Calculated properties

* α-cristobalite SiO2(101) with 4.9 single silanols per nm², reaction O-SiH3* + tBuOH → O-SiH2(OtBu)* + H2 (co-reactant's ligand exchange; following O-H* + SiH3(NiPr2) → O-SiH3* + HNiPr2; the grafted Si is bonded to one O of the surface), 1.63 nm² cell: HSE06-D3(BJ)//r2SCAN+rVV10 (remark: not checked against measurements) pre-reaction adsorption energy (negative = energetically favorable) -0.96 eV, reaction energy from separated reactants to separated products -1.26 eV, ΔE (separated reactants → adsorbed products, before desorption) -1.32 eV, desorption energy E$_{des}$ of the gaseous product 0.06 eV